{"compound": "polar orthorhombic (Pca21) ZrO2 with Y on 6.25% of the cation sites and Ta on 6.25% of the cation sites", "system": "unstressed, one Zr28Y2Ta2O64 SQS, uniform polarization inversion, SA-type oxygen displacement across the cation planes, Pbcm structure on the path", "method": "r²SCAN+rVV10", "mean anion travel with respect to the cation sublattice [Å]": 0.702, "average dynamical charge per anion along the switching path [e]": -2.02}
{"compound": "polar o-phase of Hf0.5Zr0.5O2 (Pca2₁)", "system": "(001) thin film, in-plane biaxial strain -3%, one Hf16Zr16O64 quasirandom supercell, homogeneous ferroelectric switching with the path passing through the tetragonal polymorph", "method": "r²SCAN+rVV10", "mean anion travel with respect to the cation sublattice [Å]": 0.622, "average dynamical charge per anion along the switching path [e]": -2.06}
{"compound": "polar orthorhombic ZrO2 (space group 29) with cation-site Gd at 6.25% and compensating O vacancies on 1.56% of the O sublattice", "system": "0% biaxially strained (111) film, disorder represented by a single Zr30Gd2O63 SQS, concerted polarization flip via Pbcm as the oxygens pass between cations from one side of their plane to the other", "method": "r²SCAN+rVV10", "mean anion travel with respect to the cation sublattice [Å]": 0.736, "average dynamical charge per anion along the switching path [e]": -2.00}
{"compound": "polar o-HfO2 with 6.25% of the cations replaced by Ti", "system": "unstressed, one Hf30Ti2O64 SQS, uniform polarization inversion, SA-type oxygen displacement across the cation planes, Pbcm structure on the path", "method": "r²SCAN+rVV10", "mean anion travel with respect to the cation sublattice [Å]": 0.690, "average dynamical charge per anion along the switching path [e]": -2.04}
{"compound": "polar orthorhombic (Pca21) Hf0.25Zr0.75O2 with Ce on 6.25% of the cation sites", "system": "stress-free, one quasi-random Zr23Hf7Ce2O64 cell, uniform polarization reversal through the tetragonal structure", "method": "r²SCAN+rVV10", "mean anion travel with respect to the cation sublattice [Å]": 0.560, "average dynamical charge per anion along the switching path [e]": -1.96}
{"compound": "polar o-phase of ZrO2 (Pca2₁)", "system": "(111) film, -2% biaxial strain, homogeneous switching via Pbcm with O crossing the cation planes", "method": "r²SCAN+rVV10", "mean anion travel with respect to the cation sublattice [Å]": 0.655, "average dynamical charge per anion along the switching path [e]": -2.02}
{"compound": "polar orthorhombic Hf0.5Zr0.5O2 (space group 29) with cation-site Gd at 6.25% and compensating O vacancies on 1.56% of the O sublattice", "system": "(001) epitaxial film, biaxial strain of -3%, alloy modelled by one Hf15Zr15Gd2O63 SQS, spatially uniform switching where the spacer layers turn polar and the polar layers turn into spacers", "method": "r²SCAN+rVV10", "mean anion travel with respect to the cation sublattice [Å]": 0.584, "average dynamical charge per anion along the switching path [e]": -2.06}
{"compound": "polar orthorhombic (Pca21) ZrO2 with Ba on 3.12% of the cation sites and compensating vacancies on 1.56% of the O sites", "system": "(001) film at +1% biaxial strain, one quasi-random Zr31BaO63 cell, uniform polarization reversal with the polar and spacer layers swapping roles", "method": "r²SCAN+rVV10", "mean anion travel with respect to the cation sublattice [Å]": 0.513, "average dynamical charge per anion along the switching path [e]": -1.93}
{"compound": "polar orthorhombic Hf0.5Zr0.5O2 (space group 29) with cation-site Ca at 9.38% and compensating O vacancies on 4.69% of the O sublattice", "system": "unstressed, one Zr15Hf14Ca3O61 SQS, uniform polarization inversion, SA-type oxygen displacement across the cation planes, Pbcm structure on the path", "method": "r²SCAN+rVV10", "remark": "a more distorted form of the stress-free polar phase is lower", "mean anion travel with respect to the cation sublattice [Å]": 0.828, "average dynamical charge per anion along the switching path [e]": -1.97}
{"compound": "polar orthorhombic (Pca21) HfO2 with La on 6.25% of the cation sites and Ta on 6.25% of the cation sites", "system": "stress-free, one quasi-random Hf28La2Ta2O64 cell, uniform polarization reversal with oxygen crossing the cation planes, through Pbcm", "method": "r²SCAN+rVV10", "mean anion travel with respect to the cation sublattice [Å]": 0.705, "average dynamical charge per anion along the switching path [e]": -2.04}
{"compound": "Zn/Ti co-substituted wurtzite AlN with cation-site fractions of 4.17% Zn and 4.17% Ti", "system": "zero pressure, single Al44Zn2Ti2N48 SQS realization, uniform (no nucleation or domain walls) switching through the layered hexagonal structure", "method": "r²SCAN+rVV10", "mean anion travel with respect to the cation sublattice [Å]": 1.175, "average dynamical charge per anion along the switching path [e]": -2.98}
{"compound": "polar orthorhombic Hf0.5Zr0.5O2 (space group 29) with cation-site Ga at 6.25% and compensating O vacancies on 1.56% of the O sublattice", "system": "(001) thin film, in-plane biaxial strain 0%, one Hf15Zr15Ga2O63 quasirandom supercell, homogeneous ferroelectric switching with the path passing through the tetragonal polymorph", "method": "r²SCAN+rVV10", "mean anion travel with respect to the cation sublattice [Å]": 0.485, "average dynamical charge per anion along the switching path [e]": -1.96}
{"compound": "polar orthorhombic (Pca21) Hf0.5Zr0.5O2 with Y on 6.25% of the cation sites, compensating vacancies on 1.56% of the O sites and uncompensated vacancies on 3.12% of the O sites", "system": "stress-free, one quasi-random Hf15Zr15Y2O61 cell, uniform polarization reversal with the polar and spacer layers swapping roles", "method": "r²SCAN+rVV10", "remark": "an electronic state is unsure", "mean anion travel with respect to the cation sublattice [Å]": 0.530, "average dynamical charge per anion along the switching path [e]": -1.86}
{"compound": "polar orthorhombic ZrO2 (space group 29) with cation-site Sb at 6.25% and compensating O vacancies on 1.56% of the O sublattice", "system": "unstressed, one Zr30Sb2O63 SQS, uniform polarization inversion, SA-type oxygen displacement across the cation planes, Pbcm structure on the path", "method": "r²SCAN+rVV10", "mean anion travel with respect to the cation sublattice [Å]": 0.715, "average dynamical charge per anion along the switching path [e]": -2.08}
{"compound": "polar orthorhombic HfO2 (space group 29) with cation-site Mg at 3.12% and compensating O vacancies on 1.56% of the O sublattice", "system": "+3% biaxially strained (111) film, disorder represented by a single Hf31MgO63 SQS, concerted polarization flip via Pbcm as the oxygens pass between cations from one side of their plane to the other", "method": "r²SCAN+rVV10", "mean anion travel with respect to the cation sublattice [Å]": 0.795, "average dynamical charge per anion along the switching path [e]": -2.02}
{"compound": "wurtzite GaN with Hf on 12.5% of the cation sites and compensating vacancies on 4.17% of the cation sites", "system": "stress-free, one quasi-random Ga40Hf6N48 cell, uniform polarization reversal through the layered hexagonal structure", "method": "r²SCAN+rVV10", "mean anion travel with respect to the cation sublattice [Å]": 1.191, "average dynamical charge per anion along the switching path [e]": -2.97}
{"compound": "Pca2_1 ZrO2:V with 12.5% V and 3.12% charge-compensating vacancies, both on the cation sublattice", "system": "unstressed, one Zr27V4O64 SQS, uniform polarization inversion, SA-type oxygen displacement across the cation planes, Pbcm structure on the path", "method": "r²SCAN+rVV10", "mean anion travel with respect to the cation sublattice [Å]": 0.832, "average dynamical charge per anion along the switching path [e]": -2.03}
{"compound": "polar orthorhombic (Pca21) ZrO2 with Sn on 6.25% of the cation sites and uncompensated vacancies on 1.56% of the O sites", "system": "stress-free, one quasi-random Zr30Sn2O63 cell, uniform polarization reversal with the polar and spacer layers swapping roles", "method": "r²SCAN+rVV10", "mean anion travel with respect to the cation sublattice [Å]": 0.545, "average dynamical charge per anion along the switching path [e]": -1.97}
{"compound": "polar o-HfO2 with 6.25% of the cations replaced by Ce", "system": "-2% biaxially strained (111) film, disorder represented by a single Hf30Ce2O64 SQS, concerted polarization flip via Pbcm as the oxygens pass between cations from one side of their plane to the other", "method": "r²SCAN+rVV10", "mean anion travel with respect to the cation sublattice [Å]": 0.676, "average dynamical charge per anion along the switching path [e]": -2.05}
{"compound": "polar orthorhombic Hf0.5Zr0.5O2 (space group 29) with cation-site Mg at 3.12% and compensating O vacancies on 1.56% of the O sublattice", "system": "(111) thin film, in-plane biaxial strain +2%, one Zr16Hf15MgO63 quasirandom supercell, homogeneous ferroelectric switching with the path passing through the tetragonal polymorph", "method": "r²SCAN+rVV10", "mean anion travel with respect to the cation sublattice [Å]": 0.490, "average dynamical charge per anion along the switching path [e]": -1.95}
{"compound": "wurtzite Al0.83Sc0.17N with Lu on 16.7% of the cation sites", "system": "stress-free, one quasi-random Al32Sc8Lu8N48 cell, uniform polarization reversal through the layered hexagonal structure", "method": "r²SCAN+rVV10", "mean anion travel with respect to the cation sublattice [Å]": 1.078, "average dynamical charge per anion along the switching path [e]": -3.00}
{"compound": "polar orthorhombic (Pca21) Hf0.5Zr0.5O2 with Sc on 12.5% of the cation sites and Nb on 12.5% of the cation sites", "system": "zero stress, one Hf12Zr12Sc4Nb4O64 SQS supercell, coherent switching path through the t-phase", "method": "r²SCAN+rVV10", "mean anion travel with respect to the cation sublattice [Å]": 0.574, "average dynamical charge per anion along the switching path [e]": -1.98}
{"compound": "polar orthorhombic (Pca21) Hf0.5Zr0.5O2 with Cd on 6.25% of the cation sites and compensating vacancies on 3.12% of the O sites", "system": "stress-free, one quasi-random Hf15Zr15Cd2O62 cell, uniform polarization reversal through the tetragonal structure", "method": "r²SCAN+rVV10", "mean anion travel with respect to the cation sublattice [Å]": 0.502, "average dynamical charge per anion along the switching path [e]": -1.96}
{"compound": "polar orthorhombic (Pca21) HfO2 with Sc on 12.5% of the cation sites and Nb on 12.5% of the cation sites", "system": "zero external stress, one special quasi-random Hf24Sc4Nb4O64 cell, domain-wall-free switching with interchange of the spacer and polar layers", "method": "r²SCAN+rVV10", "mean anion travel with respect to the cation sublattice [Å]": 0.573, "average dynamical charge per anion along the switching path [e]": -1.96}
{"compound": "polar orthorhombic (Pca21) ZrO2 with La on 3.12% of the cation sites and Ta on 3.12% of the cation sites", "system": "zero stress, one Zr30LaTaO64 SQS supercell, coherent switching path through the t-phase", "method": "r²SCAN+rVV10", "mean anion travel with respect to the cation sublattice [Å]": 0.570, "average dynamical charge per anion along the switching path [e]": -1.97}
{"compound": "wurtzite-type AlN with chromium substituted on 16.7% of the cation sites", "system": "zero pressure, single Al40Cr8N48 SQS realization, uniform (no nucleation or domain walls) switching through the layered hexagonal structure", "method": "r²SCAN+rVV10", "remark": "an electronic state is unsure", "mean anion travel with respect to the cation sublattice [Å]": 1.120, "average dynamical charge per anion along the switching path [e]": -2.97}
{"compound": "ZrO2 in the polar orthorhombic Pca2_1 structure doped with Sn at 6.25% of cation sites and containing uncompensated O vacancies at 3.12% of O sites", "system": "zero external stress, one special quasi-random Zr30Sn2O62 cell, domain-wall-free switching with interchange of the spacer and polar layers", "method": "r²SCAN+rVV10", "mean anion travel with respect to the cation sublattice [Å]": 0.533, "average dynamical charge per anion along the switching path [e]": -1.98}
{"compound": "polar orthorhombic (Pca21) Hf0.5Zr0.5O2 with Ti on 6.25% of the cation sites", "system": "(111) film at 0% biaxial strain, one quasi-random Hf15Zr15Ti2O64 cell, uniform polarization reversal with oxygen crossing the cation planes, through Pbcm", "method": "r²SCAN+rVV10", "mean anion travel with respect to the cation sublattice [Å]": 0.698, "average dynamical charge per anion along the switching path [e]": -2.03}
{"compound": "polar orthorhombic (Pca21) HfO2 with Al on 6.25% of the cation sites and Ta on 6.25% of the cation sites", "system": "zero stress, one Hf28Al2Ta2O64 SQS supercell, coherent switching path through the t-phase", "method": "r²SCAN+rVV10", "remark": "the tetragonal structure is distorted", "mean anion travel with respect to the cation sublattice [Å]": 0.516, "average dynamical charge per anion along the switching path [e]": -1.95}
{"compound": "wurtzite AlN with In on 8.33% of the cation sites, with the dopants filling adjacent basal planes in turn", "system": "stress-free, Al44In4N48 cell, uniform polarization reversal through the layered hexagonal structure", "method": "r²SCAN+rVV10", "mean anion travel with respect to the cation sublattice [Å]": 1.208, "average dynamical charge per anion along the switching path [e]": -2.96}
{"compound": "polar o-phase of HfO2 (Pca2₁)", "system": "(001) film, +2% biaxial strain, homogeneous switching via the tetragonal phase", "method": "r²SCAN+rVV10", "remark": "the tetragonal structure is no minimum here, so the path may pass by others", "mean anion travel with respect to the cation sublattice [Å]": 0.530, "average dynamical charge per anion along the switching path [e]": -1.86}
{"compound": "polar orthorhombic Hf0.5Zr0.5O2 (space group 29) with cation-site Y at 6.25% and compensating O vacancies on 1.56% of the O sublattice", "system": "+1% biaxially strained (001) film, disorder represented by a single Hf15Zr15Y2O63 SQS, concerted polarization flip via Pbcm as the oxygens pass between cations from one side of their plane to the other", "method": "r²SCAN+rVV10", "mean anion travel with respect to the cation sublattice [Å]": 0.718, "average dynamical charge per anion along the switching path [e]": -2.05}